compound; symmetry; functional; result
NaCrPaS4; Imma, no. 74; r²SCAN; net spin moment 0.57 Bohr magnetons per atom
CsNa2BO3; Pmmn; r2SCAN with spin–orbit coupling; "spin-splitting energy ΔE (VB) 0.00 meV; valence-band spin-splitting coefficient α 0.00 eV Å; conduction-band spin splitting Δ_c 0.00 meV; conduction-band spin-splitting coefficient α 0.00 eV Å"
Ca2La3YTe6; C2/m, no. 12; r2SCAN+rVV10; ρ × λ (worst axis) 27.9 ×10⁻¹⁶ Ω m²
Sr2Pd3Ge4Si; P-4m2, no. 115; r²SCAN; "interband contribution to ε_2 at 3 eV 9.1; interband contribution to ε_2 at 5 eV 7.3"